Simulation summary

We ran HSE06+rVV10 on r²SCAN+rVV10 geometries on single Co atom on freestanding pristine monolayer 1T-PtS2 (remark: not checked against measurements) and found that its ΔE‡ for passage through the sheet from the most stable site is 2.60 eV.
We ran r²SCAN+rVV10 on single In atom on suspended graphene with a one-ring pore (six C atoms removed) and N substituted at its 6 rim sites (remark: this method missed its lab check) and found that its binding energy at the most stable site, relative to the free atom (positive = bound) is 3.96 eV, its energy of the transition state for crossing the sheet, with the free atom as zero is -3.65 eV, its energy at the most stable site relative to bulk In is -1.32 eV, its ΔE_TS for passing through the sheet (ref. bulk In) is -1.01 eV, its energy relative to an adatom on the pristine sheet at its deepest site is -3.02 eV and its energy of the penetration transition state referenced to the adatom on the pristine sheet is -2.71 eV.
When one impact of a neutral 5 eV H atom on bromine-terminated silicon (100) in the 2×1 reconstruction (one Br at each end of every dimer) (incident along the normal, aimed at a point 0.1 Å from the highest Si atom, on a line that passes 0.77 Å from Br 2.1 Å above the top and 0.10 Å from Si at the top, slab at 0 K, at the moment of the greatest force on the projectile) is calculated with r²SCAN+rVV10 on r²SCAN geometries (remark: not checked against measurements; one trajectory, not a mean), the potential energy change ΔE_pot from the resting slab and far-off projectile is 3.99 eV.
We ran optB88-vdW//r²SCAN+rVV10 on the reaction [C6H17N2Si]* + Ru(PhEt)(Et-chd) → [C6H17N2Si]Ru(PhEt)* + Et-chd (Ru(PhEt)(Et-chd) = (1-ethyl-1,4-cyclohexadiene)(ethylbenzene)ruthenium) at a full inhibitor layer of bis(dimethylamino)dimethylsilane (bound by SiMe2(NMe2)2 → SiC6H17N2* + ½ H2; 1.9 per nm²) on clean Ru(0001) surface (supercell area of 1.57 nm²) (remark: not checked against measurements) and found that its adsorbed-product state energy with respect to the isolated reactants is 0.82 eV.
We ran DFT (r2SCAN) on a Zn atom (neighbours O at 2.00, 2.05, 2.12, 2.19 and 2.33 Å; H at 1.67 Å; nearest metal Ga at 2.82 Å; 1.67 Å from the defect) at interstitial H (charge -1; as H on metal; nearest metals Zn at 1.7 Å, Ga at 1.8 Å, Zn at 2.2 Å, Ga at 2.9 Å and Ga at 3.1 Å) in amorphous InGaZnO4 of low density (5.53 g/cm³) (remark: not checked against measurements; a learned potential made the glass; usually not the lowest form at this charge; without the cell's charged background, about 0.2 eV higher per unit of positive charge; with the core hole its sign may differ) and found that its Zn 1s binding energy shift in the initial-state approximation, relative to the Zn mean in the pristine film is -0.28 eV and its initial-state ΔBE(Zn 1s) vs. the same atom without the defect is -0.32 eV.
When an O vacancy (charge +1; the missing O was bonded to 1 In, 1 Ga and 1 Zn; nearest metals Ga at 1.9 Å, Zn at 2.0 Å, In at 2.6 Å, In at 3.1 Å and Ga at 3.4 Å) in amorphous In-Ga-Zn oxide (In:Ga:Zn = 1:2:1) is calculated with hybrid DFT (HSE06) (remark: not checked against measurements; a learned potential made the glass), the energy relative to the average of the two neighboring charge states (positive if this form is never stable) is 0.29 eV.
When gas-phase dissociative attachment (e + Mo(CO)2(NO) → CO + Mo(CO)(NO)⁻) is calculated with B2GP-PLYP-D3(BJ)//ωB97X-D3(BJ) (remark: not checked against measurements; spin-contaminated), the thermochemical threshold at 0 K is -0.05 eV.
When wurtzite AlN with 12.5% Zn and 12.5% Zr on the cation sublattice (0 GPa, Al36Zn6Zr6N48 quasirandom supercell, single configuration) is calculated with r²SCAN+rVV10, the cell volume per cation is 22.23 Å³, the c/a is 1.570 and the average internal structural parameter u is 0.3883.
We ran ωB97M-V/SMD//B3LYP-D4 on transition state 2 of the aqueous-phase Si(OSiH3)F2-OSiH3 + NH3 reaction (Si–O scission, cluster model of SiO2) (3 further explicit waters, etchant at 1 mol/L, associative path; at this point: Si-O forms) and found that its Wiberg index of the scissile Si–O bond to the leaving group is 0.67, its IAO atomic charge at the Si centre is 1.94 e, its net atomic charge of the leaving O from IAO population analysis is -0.99 e and its Wiberg index of the developing Si···O bond is 0.06.
We ran HSE06 on r²SCAN geometries on an O atom (bonded to 3 In at 2.03 to 2.11 Å) in In-Ga-Zn oxide (amorphous, 4:2:3 metal atomic ratio) (pristine, quenched model 3) (remark: such values missed their lab check; a learned potential made the glass) and found that its C_Q(¹⁷O) is 4.97 MHz.
We ran HISS on an interstitially incorporated O2 molecule in amorphous gallium-zinc oxide (Ga:Zn molar ratio of 1:5) (at a void-edge site hosting molecular O2 (S = 1) at q = 0, one O coordinated to Zn at 2.38 Å and the other to no metal) (remark: a learned potential made the glass; not checked against measurements, and a related check on crystals missed; one site in one model; includes a lasting rearrangement of the glass) and found that its effective Hubbard correlation energy U of the defect is 0.57 eV.
We ran harmonic transition-state theory on optB88-vdW//rev-vdW-DF2 on the reaction CH2NH2* → CHNH2* + H* on Si-terminated hexagonal MoSi2(10-11) (remark: the same calculation in rev-vdW-DF2 missed its lab check on barriers; the surface itself rearranges) and found that its log10 of the forward rate coefficient in s⁻¹ at 200 °C is 5.0, its log10 of the forward rate coefficient in s⁻¹ at 300 °C is 6.4 and its log10 of the forward rate coefficient in s⁻¹ at 400 °C is 7.3.
When InGaZnO4:Sn (R3m, 11.1% substitution on the In site, [Sn] = 1.4×10²¹ cm⁻³) (ordered uncharged dopants in a crystal with separate gallium and zinc layers, r2SCAN-optimized lattice of the undoped material, spin-orbit effects ignored) is calculated with TASK on r²SCAN geometries (remark: not checked against measurements), the E_F − E_C is 1.240 eV.
When a substitutional Se atom in cubic diamond (C) (q = +2, defect density 1×10²⁰ cm⁻³, without phonon-carrier scattering) is calculated with r²SCAN + T-matrix and Boltzmann transport (remark: this method missed its lab check on dopants that give free carriers), the lattice thermal conductivity κ_L at 200 K is 897 W/(m·K), the lattice thermal conductivity κ_L at 400 K is 514 W/(m·K) and the lattice thermal conductivity κ_L at 600 K is 447 W/(m·K).
We ran LAK on r²SCAN geometries on an O atom (bonded to 1 In, 1 Ga and 2 Zn; 3.74 Å from the defect) at an O vacancy (charge 0; the missing O was bonded to 1 In and 2 Zn; nearest metals In at 1.8 Å, Zn at 1.8 Å, Zn at 2.2 Å, Zn at 2.8 Å and In at 3.4 Å) in In-Ga-Zn oxide (amorphous, 1:1:2 metal atomic ratio) (remark: such values missed their lab check; a learned potential made the glass) and found that its C_Q(¹⁷O) is -3.11 MHz.
We ran HSE06+D3(BJ)//r²SCAN+rVV10 on a single Ag adatom on monolayer MoS2 (remark: the same calculation in r2SCAN+rVV10 missed its lab check on metal adatoms) and found that its ΔE_ads from the free atom (negative = exothermic) is -0.851 eV.